Simulation summary

Ag2Cu4As2Se3S5 (Cm) by r²SCAN -> mixing energy relative to AgCu<sub>2</sub>AsS<sub>4</sub> and AgCu<sub>2</sub>AsSe<sub>4</sub> in the I-42m structure 5.852 meV atom⁻¹
AgCu2AsSe3S (Cm) by MACE-MPA-0 (machine-learned potential) -> mixing energy relative to AgCu<sub>2</sub>AsS<sub>4</sub> and AgCu<sub>2</sub>AsSe<sub>4</sub> in the I-42m structure 0.934 meV atom⁻¹